Simulation summary

Task: estimate the r2SCAN+rVV10//rev-vdW-DF2 result for the reaction SiF2* → SiF* + F* on Mo/Si-terminated tetragonal MoSi2(110) (remark: the same calculation in rev-vdW-DF2 missed its lab check).
Answer: activation barrier relative to the adsorbed reactant 0.86 eV and TS energy vs. gas-phase reactant -1.57 eV

Q: What does LAK on r2SCAN geometries give for an In atom (bonded to 6 O; 2.93 Å from the defect) at interstitial H (charge -1; as a hydroxyl; nearest metals Zn at 2.7 Å, Ga at 2.7 Å, Ga at 2.9 Å, In at 2.9 Å and Ga at 3.2 Å) in amorphous In-Ga-Zn-O (In:Ga:Zn = 1:3:2) (remark: such values missed their lab check, which had only other elements; a learned potential made the glass; metals trap two of the electrons, and in HSE06 such forms are almost never as stable as charge +1)?
A: The ¹¹⁵In nuclear quadrupole coupling constant (C_Q) is 263 MHz.